Q: What does DFT-HSE06 give for a Si atom (bonded to 3 O at 1.63 to 1.64 Å and 1 Si at 2.32 Å; bonded to the added O; 0.3 Å into the Si from the interface) at a regular Si-Si bond with added O (charge 0; 1.5 Å into the Si from the interface) in a stack of SiO2 on Si(001) (model 3) (remark: one small model of the interface)?
A: The silicon partial atomic charge (IAO scheme, ground state) is 1.44 e.

Task: estimate the DFT-HSE06 result for a Si atom (bonded to 1 H at 1.50 Å and 3 Si at 2.36 to 2.43 Å; bonded to the added H; 0.8 Å into the Si from the interface) at an O vacancy with added H (charge +1; 0.1 Å into the Si from the interface) in a stack of Si4O5N2 on Si(001) (remark: one small model of the interface).
Answer: silicon partial atomic charge (IAO scheme, ground state) 0.01 e

Task: estimate the DFT-HSE06 result for a Si atom (bonded to 1 H at 1.59 Å and 3 Si at 2.33 to 2.34 Å; bonded to the added H; 8.4 Å into the Si from the other interface) at interstitial H (charge +1; 7.8 Å into the Si from the interface) in a stack of Al2O3/Si(001) stack (remark: one small model of the interface).
Answer: silicon partial atomic charge (IAO scheme, ground state) 0.23 e

Task: estimate the DFT-HSE06 result for a Si atom (bonded to 1 Si at 2.36 Å and 2 Ge at 2.39 to 2.56 Å; 2.0 Å from the defect's centre; 3.5 Å into the Si0.5Ge0.5 from the interface) at a Ge vacancy (charge 0; 2.1 Å into the Si0.5Ge0.5 from the interface) in a stack of pseudomorphic Si0.5Ge0.5 on Si(001) (remark: one small model of the interface).
Answer: silicon partial atomic charge (IAO scheme, ground state) 0.03 e

Q: What does DFT-HSE06 give for a Si atom (bonded to 1 O at 1.67 Å, 1 Si at 2.38 Å and 1 Ge at 2.43 Å; 1.4 Å from the defect's centre; 0.6 Å into the Si0.5Ge0.5 from the interface) at an O vacancy (charge 0; 0.2 Å into the Si0.5Ge0.5 from the interface) in a stack of SiO2-capped Si0.5Ge0.5(001) pseudomorphically strained to silicon (remark: one small model of the interface; the alloy is an ordered stand-in)?
A: The silicon partial atomic charge (IAO scheme, ground state) is 0.58 e.

Q: What does DFT-HSE06 give for a Si atom (bonded to 3 N at 1.64 to 1.85 Å and 1 O at 1.66 Å; 0.0 Å from the defect's centre; 3.6 Å into the amorphous Si2N2O from the interface) at a Si dangling bond (backed by two N and one O) (charge +1; 3.6 Å into the amorphous Si2N2O from the interface) in a stack of Si2N2O/Si(001) stack (remark: one small model of the interface)?
A: The silicon partial atomic charge (IAO scheme, ground state) is 1.61 e.

Q: What does DFT-HSE06 give for a Si atom (bonded to 3 C at 1.87 to 1.90 Å and 1 S at 2.27 Å; bonded to the added S; 0.8 Å into the 4H-SiC from the interface at the Si face (0001) of 4H-SiC) at a Si dangling bond (backed by three C) with added SH (charge 0; 0.8 Å into the amorphous SiO2 from the interface at the Si face (0001) of 4H-SiC) in a stack of SiO2 on 4H-SiC(0001) and (000-1) (remark: one small model of the interface)?
A: The silicon partial atomic charge (IAO scheme, ground state) is 0.98 e.

Q: What does DFT-HSE06 give for a Si atom (bonded to 1 H at 1.48 Å and 4 O at 1.67 to 1.76 Å; bonded to the added H; 4.7 Å into the amorphous SiO2 from the interface) at interstitial H (charge -1; 4.7 Å into the amorphous SiO2 from the interface) in a stack of monoclinic HfO2(001) on amorphous SiO2 (remark: one small model of the interface)?
A: The silicon partial atomic charge (IAO scheme, ground state) is 1.54 e.

Task: estimate the DFT-HSE06 result for a Si atom (bonded to 4 O at 1.61 to 1.63 Å; 5.2 Å from the defect's centre; 1.4 Å into the amorphous SiO2 from the interface) at interstitial H (charge 0; spin moment 1 μB; 0.9 Å into the amorphous SiO2 from the interface) in a stack of SiO2-capped Si0.75Ge0.25(001) pseudomorphically strained to silicon (remark: one small model of the interface; the alloy is an ordered stand-in).
Answer: silicon partial atomic charge (IAO scheme, ground state) 1.83 e

Task: estimate the DFT-HSE06 result for a Si atom (bonded to 5 O at 1.69 to 1.79 Å; bonded to the added O; 2.1 Å into the amorphous SiO2 from the interface) at interstitial O (charge -2; 1.6 Å into the amorphous SiO2 from the interface) in a stack of amorphous SiO2 film on amorphous InGaZnO4 (remark: one small model of the interface; includes a wider rearrangement of the stack; atoms move off their sites).
Answer: silicon partial atomic charge (IAO scheme, ground state) 1.72 e

Task: estimate the DFT-HSE06 result for a Si atom (bonded to 3 Si at 2.37 to 2.43 Å; 3.6 Å from the defect's centre; 9.3 Å into the Si from the other interface) at a Si vacancy (charge -2; 9.3 Å into the Si from the interface) in a stack of Si3N4/Si(001) stack (remark: one small model of the interface).
Answer: silicon partial atomic charge (IAO scheme, ground state) -0.17 e

Task: estimate the DFT-HSE06 result for a Si atom (bonded to 3 N at 1.64 to 1.69 Å; 2.1 Å from the defect's centre; 1.8 Å into the amorphous Si3N4 from the interface at the metal face (0001) of Al0.25Ga0.75N) at an N vacancy (charge +3; 1.2 Å into the amorphous Si3N4 from the interface at the metal face (0001) of Al0.25Ga0.75N) in a stack of slab of Al0.25Ga0.75N with Si3N4-covered polar faces (remark: one small model of the interface).
Answer: silicon partial atomic charge (IAO scheme, ground state) 1.49 e

Q: What does DFT-HSE06 give for a Si atom (bonded to 1 H at 1.48 Å and 4 N at 1.79 to 2.08 Å; bonded to the added H; 1.3 Å into the amorphous Si3N4 from the interface at the N face (000-1) of GaN) at interstitial H (charge -1; 1.0 Å into the amorphous Si3N4 from the interface at the N face (000-1) of GaN) in a stack of slab of GaN with Si3N4-covered polar faces (remark: one small model of the interface)?
A: The silicon partial atomic charge (IAO scheme, ground state) is 1.22 e.